Computed values

The (010) facet of Ag₂SiTe₃ (space group Imm2) (6.5 Å slab) was studied in r2SCAN, where its surface formation energy equals 0.2 J/m². Within r2SCAN, the (001) facet of B1 AgF (7.3 Å slab) (remark: doubtful: it includes the strain energy of another functional's geometry) is found to have a surface formation energy of 0.3 J/m². The (101) facet of Mg₃Ge₂ (space group P4₃2₁2) (9.9 Å slab) was studied in LDA (remark: doubtful: it includes the strain energy of another functional's geometry), where its surface formation energy equals 0.8 J/m². Within LDA, the (101̄0) facet of InAuY (space group P6̄2m) (6.6 Å slab) (remark: doubtful: it includes the strain energy of another functional's geometry) is found to have a surface formation energy of 1.7 J/m². Within r2SCAN+D3(BJ)-ATM, the (101̄1) facet of Be₂MgN₂ (space group P3̄m1) (9.1 Å slab) is found to have a surface formation energy of 1.5 J/m². The (100) facet of Ag₅F₄Br (space group I4/m) (3.9 Å slab) was studied in BEEF-vdW (remark: doubtful: it includes the strain energy of another functional's geometry), where its surface formation energy equals 0.3 J/m². Within AM05, the (101) facet of Mn₅VNb₄ (space group P4/mmm) (8.8 Å slab) (remark: doubtful: it includes the strain energy of another functional's geometry) is found to have a surface formation energy of 3.6 J/m². The (110) facet of PtMgAs (space group F4̄3m) (12.8 Å slab) was studied in PET-OMat-S (machine-learned potential), where its surface formation energy equals 0.8 J/m². The (100) facet of Ga₂Au₃Y (space group C2/m) (7.6 Å slab) was studied in r2SCAN, where its surface formation energy equals 1.1 J/m². Within HSE06, the (112̄0) facet of ordered In₀.₂₅Al₀.₇₅As (space group P3m1) (6.1 Å slab) is found to have a surface formation energy of 0.7 J/m². The (001) facet of rock-salt YS (space group Fm3̄m) (10.9 Å slab) was studied in PET-OMat-S (machine-learned potential), where its surface formation energy equals 0.5 J/m². Within PET-MAD-S 1.6 (machine-learned potential), the (112̄0) facet of CsGeBiBr₆ (space group P312) (3.6 Å slab) is found to have a surface formation energy of 0.1 J/m². Within r2SCAN, the (0001) facet of SnPtMg₂ (space group P6₃/mmc) (12.6 Å slab) is found to have a surface formation energy of 0.9 J/m². Within PBEsol, the (100) surface of Zr5MnSb2 (space group I4/mcm) (11.0 Å film) is found to have a surface formation energy of 1.3 J/m². The (100) facet of CdCaBaSb₂ (space group Cmc2₁) (7.1 Å slab) was studied in WC (remark: doubtful: it includes the strain energy of another functional's geometry), where its surface formation energy equals 0.8 J/m². The (100) surface of Y2RuF2 (space group I4/mmm) (5.2 Å film) was studied in BEEF-vdW (remark: doubtful: it includes the strain energy of another functional's geometry), where its surface formation energy equals 1.3 J/m². Within HSE06, the (10-10) surface of AlSiO3 (space group P-31m) (16.4 Å film) is found to have a surface formation energy of 1.4 J/m². Within r2SCAN+SOC, the (112̄0) facet of ordered Mg₀.₂₅Zn₀.₇₅S₀.₂₅Se₀.₇₅ (space group P3m1) (7.9 Å slab) (remark: doubtful: it includes the strain energy of another functional's geometry) is found to have a surface formation energy of 0.4 J/m². Within PBEsol, the (110) facet of La₄SrSe₅ (space group I4/mmm) (9.1 Å slab) is found to have a surface formation energy of 0.5 J/m². Within PET-OMAD-S+D3(BJ) (machine-learned potential), the (100) facet of HgPdCs₂Cl₆ (space group I4/mmm) (7.4 Å slab) is found to have a surface formation energy of 0.3 J/m². The (112̄0) facet of VWZr₂C₄ (space group R3m) (6.3 Å slab) was studied in r2SCAN+SOC (remark: doubtful: it includes the strain energy of another functional's geometry), where its surface formation energy equals 2.8 J/m². Within HISS, the (001) surface of Ir2Rh (space group Immm) (12.1 Å film) (remark: doubtful: it includes the strain energy of another functional's geometry) is found to have a surface formation energy of 3.7 J/m². The (11-20) surface of wurtzite MnTe (space group P63mc) (4.4 Å film) was studied in LDA (remark: not the ground state; doubtful: it includes the strain energy of another functional's geometry), where its surface formation energy equals 0.5 J/m². The (112̄0) facet of SnSc₂N (space group R3̄m) (6.5 Å slab) was studied in HSE06 (remark: doubtful: it includes the strain energy of another functional's geometry), where its surface formation energy equals 1.5 J/m².